Calculated properties

LAK run on HfZrWC (P-6m2) finished: DOS within ~0.2 eV of EF = 0.773 states/eV per atom
optB88-vdW run on WS2 (P63/mmc) finished: calculated Eg^dir = 1.746 eV; vs observed: smallest direct gap 2.0 eV (300 K, A exciton transition energy, exciton binding not added)
rev-vdW-DF2 run on WMo3Se8 (P-6m2), uniaxial strain ∥ [1-100]: -1% finished: cell volume per atom = 21 Å³/atom
r2SCAN+D3(BJ)+SOC run on AlGa3Sb3As (Cm) (remark: doubtful: it includes the strain energy of another functional's geometry) finished: ΔEf = -0.3 eV atom⁻¹
DFT (LDA) run on HfZrGe2O8 (I-4) finished: cell volume per atom = 10 Å³/atom
DFT-PBE run on SnPTe3 (P21/c) finished: cell volume per atom = 32 Å³/atom
MACE-MPA-0 (machine-learned potential) run on HfSi5N8 (Pm) finished: ΔEf = -1.1 eV atom⁻¹
DFT-PBE run on TaWCO (P3m1) finished: DOS within ~0.2 eV of EF = 0.808 states/eV per atom, mean Fermi velocity ⟨vF⟩ = 1.978 10⁵ m/s
MEAM (force field) run on FePd (P3m1) finished: frequency of the lowest Γ-point optical mode (negative values denote imaginary frequencies) = 61.64 cm-1
r2SCAN+D3(BJ) run on TiPtSe4 (P2/m), pressure: 2 GPa (remark: doubtful) finished: DOS within ~0.2 eV of EF = 0.124 states/eV per atom
DFT (r2SCAN) run on Cd2PCl (P3m1) (remark: doubtful) finished: cell volume per atom = 28 Å³/atom
SevenNet-0 (machine-learned potential) run on HfO2 (C2/m) finished: ΔEf = -3.6 eV atom⁻¹; vs observed: HfO2 (phase not stated): formation enthalpy -266 kcal/mol (298 K)